gas-phase dissociative ionization e⁻ + Hacnac → CH3NHC(CH2)CHC(O)CH3⁺ (rearranged) + H + 2 e⁻, parent molecule: 4-methylamino-3-penten-2-one by ωB97M-V//ωB97X-D3(BJ) => E_th (thermochemical, 0 K) 10.73 eV
gaseous Pt(C2H4)(CO), name: carbonyl(ethylene)platinum by ωB97M-V//ωB97X-D3(BJ) (remark: not checked against measurements) => adiabatic ionisation potential (AIP) 8.00 eV
baddeleyite (zirconia), vanadium substituting for zirconium by DD-RSH-CAM => nearest-neighbour V–O distance, charge state -2 2.06 Å, off-center distance of the V dopant, charge state -2 0.22 Å
bare Cu(111) slab, H2O adsorbed on a full inhibitor layer of hexafluoroacetylacetone (enol) (bound by Hhfac → C5HO2F6* + ½ H2; 2.7 per nm²), 1.48 nm² cell, gas at 10 Pa by transition-state theory on optB88-vdW//r2SCAN+rVV10 (remark: r2SCAN+rVV10 missed its lab check on layers' densities and losses; includes a rearrangement of the surface) => log10 θ_eq of the intact molecule at 250 °C, neglecting reactions -8.2
CH₃CH(CH₂)NCHCNC adsorbed on Ni-terminated δ-Ni₂Si(100) (axes b < a < c) by rev-vdW-DF2 (remark: this method missed its lab check) => E_f [CH₄(g)/NH₃(g)/H₂(g) reference] 7.76 eV
H atom transfer from adsorbed CH₃CH₂CHC to the Al-terminated Al₃Ti(110) surface, leaving CH₃CHCHC* by r2SCAN+rVV10//rev-vdW-DF2 (remark: the same calculation in rev-vdW-DF2 missed its lab check) => E_a from the adsorbed reactant 1.33 eV
Cl/Si(001)-(2×1), Cl-covered everywhere but the reaction site, reaction SiCl2(g) → SiCl2* (addition to dangling bonds; the Si atom bridges the two sites) at the two atoms of one dimer (bare Ge and bare Ge), 2.36 nm² cell by r2SCAN+rVV10 (remark: one of the step's bonds has already formed) => ΔE_ZPE of adsorption, prior to reaction 0.05 eV
amorphous InZnO_x (In/Zn = 1/3), O atom (bonded to 4 Zn; 2.86 Å from the defect) at interstitial H (charge -1; as H on metal; nearest metals Zn at 1.7 Å, Zn at 1.8 Å, In at 2.7 Å, Zn at 2.7 Å and Zn at 2.9 Å) by r²SCAN (remark: not checked against measurements; a learned potential made the glass; usually not the lowest form at this charge; without the cell's charged background, about 0.2 eV higher per unit of positive charge; with the core hole its sign may differ) => initial-state ΔBE(O 1s) vs. the O mean in the defect-free film -0.10 eV, initial-state O 1s core-level shift (CLS) from the same atom's binding energy in the pristine structure -0.07 eV
gaseous Mo(CO)5(PF3), name: pentacarbonyl(trifluorophosphine)molybdenum by ωB97M-V//ωB97X-D3(BJ) => Mo 4d contribution to the hole orbital after ionisation without geometry relaxation 66 %, O 2p contribution to the hole orbital after ionisation without geometry relaxation 20 %, C 2p contribution to the hole orbital after ionisation without geometry relaxation 12 %, root-mean-square radius of the orbital emptied on vertical ionisation 1.9 Å
amorphous hydrogenated silicon with 10 at.% hydrogen content (simulated as H₁₂Si₁₀₈), reaction Si-Si + H2O → Si-OH + H-Si of one molecule with one Si-Si bond, at the bond with the lowest transition state found by r2SCAN on r2SCAN+rVV10 geometries (remark: barely checked against measurements; a learned potential made the glass; probably about 0.2 eV too low, to judge by coupled cluster on molecules) => activation energy E_a from the lowest-energy pre-reaction state at the bond 1.09 eV
the gas-phase abstraction AlH(CH3)2 + H → AlH(CH2)(CH3) + H2 by ωB97X-D3(BJ) => ΔS‡(298 K, 1 bar) relative to separated reactants on the doublet surface -90.5 J/(mol K), ZPE contribution to ΔH‡ relative to the separated reactants on the doublet surface -5.0 kJ/mol
a Ge dangling bond (backed by three Ge) with added F near the interface of SiO2 on Ge(001), 0.7 Å into the Ge from interface 1 by r²SCAN (remark: one site in one model; the site was built around H, so may be tight; a lower structure may be missing; not checked against measurements) => passivation reaction energy referenced to molecular F₂ (E_F at Ge mid-gap, negative = exothermic) -3.46 eV, passivation reaction energy ΔE_r (products minus reactants, HF source, 1/2 H₂ by-product, E_F at mid-gap of Ge) -0.64 eV
Ni_2 on fully CH₃-terminated Si(111) (one CH₃ on each top Si atom), lowest form found, unreacted with the surface by rev-vdW-DF2 (remark: the same calculation in r2SCAN+rVV10 missed its lab check; an atom lies within the surface; may include a change of the surface itself; includes the cost of raising sunken adatoms to the surface) => energy gain per atom on clustering of isolated adatoms (positive if clustering is favorable) -0.70 eV, energy required to detach a single atom from the cluster onto the bare surface as an isolated adatom -1.40 eV
clean (101̄0) surface of AlN, neutral C atom on N's site, 1.23 nm² cell by rev-vdW-DF2//r2SCAN+rVV10 (remark: r2SCAN+rVV10 missed its lab check) => energy change on moving the atom from the sixth layer to the top layer -0.68 eV, total-energy difference E_2nd layer − E_6th layer -0.52 eV, ΔE_seg from layer 6 to layer 3, negative when the atom prefers layer 3 -0.20 eV, segregation energy to the 4th atomic layer from the 6th (negative = energetically favored) -0.10 eV
OH-terminated amorphous HfO₂ (6.7 OH nm⁻²), reaction Ta(NMe2)5 → Ta(NMe2)4* + NMe2* (with one of the surface's OH pulled off it and onto the Ta, so that the unit has no bond to the surface; Ta(NMe2)5 = pentakis(dimethylamido)tantalum), 1.19 nm² cell by ωB97M-V//r2SCAN+rVV10 (remark: not checked against measurements; a product has no bond to the surface, and might desorb; one patch of a glass that a learned potential made) => energy of the adsorbed products relative to the separated reactants -0.97 eV
densified amorphous SiO2, one CO molecule, at one cell's bottleneck, in a ring of 7 Si and 7 O atoms, centred 1.92 Å from the nearest atom of the undisturbed glass, closest contact O to O 2.35 Å by rev-vdW-DF2 on r2SCAN+rVV10 geometries (remark: not checked against measurements; the glass is a bond-switching model) => permeation barrier (highest point on the lowest-barrier path through the glass, relative to the free gas) 2.42 eV, migration energy E_m (deepest site to the peak of the lowest-barrier path across the glass) 2.05 eV
Ag at an Ta site in a-TaC, mean over sites by r²SCAN (remark: a learned potential made the glass) => QTAIM charge of Ag 0.15 e, Bader volume of Ag 16.3 Å^3, magnetic moment per Ag atom 0.0 μB, minimum interatomic distance to Ag 2.28 Å
the aqueous equilibrium [PtCl(OH)5]²⁻ + Cl⁻ + H⁺ ⇌ [PtCl2(OH)4]²⁻ + H2O by ωB97M-V/SMD//B3LYP-D4 with 12 explicit outer waters plus a DLPNO-CCSD(T) correction found without them (remark: not checked against measurements, and ωB97M-V/SMD's mean absolute error on binding constants is 1.8 log units) => decadic logarithm of K_eq at 25 °C 7.3
the reaction Nb(CH3)* → Nb(CH2)* + H* on Si-terminated NbSi2(10-12) by harmonic transition-state theory on rev-vdW-DF2 (remark: this method missed its lab check on barriers; the barrier may be too low, as DFT didn't follow the whole path) => base-10 logarithm of the forward reaction rate constant in s⁻¹ at 200 °C 0.7, base-10 logarithm of the forward reaction rate constant in s⁻¹ at 300 °C 2.5, base-10 logarithm of the forward reaction rate constant in s⁻¹ at 400 °C 3.8, log10(k_rev/s⁻¹) at 300 °C, per site at unit coverages 3.5
SiI₃CH₂CHCH₂ adsorbed on Si-terminated PtSi(011) (axes b < a < c) by rev-vdW-DF2 (remark: this method missed its lab check on binding energies) => adsorption Gibbs free energy ΔG_ads(T, p) at T = 200 °C and p = 10 Pa, harmonic approximation -0.42 eV, adsorption Gibbs free energy ΔG_ads(T, p) at T = 300 °C and p = 10 Pa, harmonic approximation -0.08 eV, adsorption Gibbs free energy ΔG_ads(T, p) at T = 400 °C and p = 10 Pa, harmonic approximation 0.24 eV
reaction Ru(CH2CHCHCH2)(PhEt)(g) + 12 NH3(g) → Ru(s) + 12 HCN(g) + 20 H2(g), PhEt: ethylbenzene by ωB97M-V with measured sublimation enthalpies (remark: this method missed its lab check) => change in enthalpy on reaction, ΔH, at 298 K 21.22 eV
lone Y atom on substrate-free pristine single-layer graphene by HSE06+rVV10 on r2SCAN+rVV10 geometries (remark: the same calculation in r2SCAN+rVV10 missed its lab check) => maximum binding energy over all sites, relative to the free atom (positive = bound) 1.69 eV, energy at the penetration transition state, referenced to the free atom 7.57 eV
a-InGaZnO (In:Ga:Zn = 1:3:6), Zn atom (bonded to 5 O; 3.78 Å from the defect) at an O vacancy holding two H (charge +2; as one H on metal and a hydroxyl; the missing O was bonded to 1 In, 1 Ga and 2 Zn; nearest metals Ga at 1.9 Å, Zn at 2.0 Å, Zn at 2.2 Å, In at 3.1 Å and Ga at 3.5 Å) by r²SCAN (remark: not checked against measurements; a learned potential made the glass; without the cell's charged background, about 0.2 eV higher per unit of positive charge; with the core hole its sign may differ) => initial-state ΔBE(Zn 1s) vs. the Zn mean in the defect-free film -0.12 eV, initial-state Zn 1s core-level shift (CLS) from the same atom's binding energy in the pristine structure -0.04 eV
boron at the Σ9 (114)[11̄0] symmetric tilt grain boundary in bcc molybdenum, one solute atom per 0.84 nm² by GGA-PBEsol (remark: only its sign in r2SCAN was checked against measurements) => Rice-Wang change in cleavage work per impurity atom (negative when embrittling), impurity left in place on cleavage 0.58 eV
bare W(110) slab, reaction HfCp2Cl2 → Hf(C5H5)2Cl* + Cl* (HfCp2Cl2 = dichlorobis(cyclopentadienyl)hafnium) at a full inhibitor layer of butanethiol (bound by BuSH → C4H9* + S* + ½ H2; 2.7 per nm²), less one molecule per cell,, 1.48 nm² cell, gas at 10 Pa by transition-state theory on optB88-vdW//r2SCAN+rVV10 (remark: not checked against measurements; the inhibitors move aside, over an unknown barrier; with estimated vibrations) => log10 of the forward turnover frequency in s⁻¹ at 250 °C, neglecting the reverse reaction 4.1
the gas-phase dissociative electron attachment e⁻ + WO2(NMe2)2 → WO2(NMe2) + NMe2⁻ by r2SCAN-D4//ωB97X-D3(BJ) (remark: not checked against measurements) => E_th (thermochemical, 0 K) 3.31 eV
gas-phase dissociative ionization e⁻ + InH2Et → InHEt + H⁺ + 2 e⁻ by B2GP-PLYP-D3(BJ)//ωB97X-D3(BJ) (remark: not checked against measurements) => E_th (thermochemical, 0 K) 16.49 eV
orthorhombic V₃PN in Cmcm by PBEsol + Boltzmann transport (remark: the same calculation in r2SCAN missed its lab check; the phonons aren't converged; the mean free path is too short for Boltzmann transport to be reliable) => electron mean free path in the a direction at 295 K, as the ρλ product over the electron-phonon resistivity 1.15 nm, b-axis electron mean free path at 295 K, ρλ/ρ_ph 1.43 nm, electron mean free path λ along c at 295 K, from the ρλ product and the phonon-limited resistivity 1.50 nm, current-weighted electron MFP along a at 295 K 1.47 nm, current-weighted average electronic mean free path in the b direction at 295 K 1.64 nm, electron mean free path along [001], weighted by contribution to the current, at 295 K 1.73 nm
Al(CH3CH(CH2)CH3)2(Me-amd) adsorbed on Al-terminated RuAl(100), Me-amd: N,N'-dimethylacetamidinate by rev-vdW-DF2 => nearest surface Ru distance from adsorbate Al 2.62 Å, shortest Al_ads–Al_surf distance 2.64 Å, nearest surface Al distance from adsorbate C 2.46 Å, nearest surface Al distance from adsorbate N 2.00 Å, longest aluminum-carbon bond length in the adsorbate 2.12 Å, longest C-C bond length in the adsorbate 1.55 Å
tetragonal copper dialuminide (CuAl₂) in I4/mcm, germanium substituting for copper by r²SCAN => q_Bader(Ge) -1.92 e, μ(Ge) 0.0 μB, Ω_rel 8.3 Å^3, d_min(Ge-Cu) 2.39 Å, d_min(Ge-Al) 2.69 Å
gas-phase oxidative addition CuCp + Si2H6 → Cu(SiH3)2Cp by transition-state theory with Eckart tunneling on ωB97M-V//ωB97X-D3(BJ) (remark: this method missed its lab check on rates; in ωB97M-V at 300 °C it's limited by collisions, so only an upper bound; overstated, as the saddle lies below the reactants; may be far slower at low pressure) => common logarithm of the high-pressure limiting rate coefficient in cm³ molecule⁻¹ s⁻¹ at 100 °C -9.5, common logarithm of the high-pressure limiting rate coefficient in cm³ molecule⁻¹ s⁻¹ at 200 °C -9.4, common logarithm of the high-pressure limiting rate coefficient in cm³ molecule⁻¹ s⁻¹ at 300 °C -9.4, common logarithm of the high-pressure limiting rate coefficient in cm³ molecule⁻¹ s⁻¹ at 400 °C -9.4
the reaction SiCl2N(C(CH3)(NCH(CH3)2))(CH(CH3)2)* → SiClN(C(CH3)(NCH(CH3)2))(CH(CH3)2)* + Cl* on Co/Si-terminated CoSi2(110) by rev-vdW-DF2 (remark: the saddle has no imaginary mode on a rigid slab) => breaking Si-Cl bond distance at the TS 2.93 Å, Bader charge on the adsorbate in the transition state (net) -0.64 e, ZPE correction to E_a,fwd -0.07 eV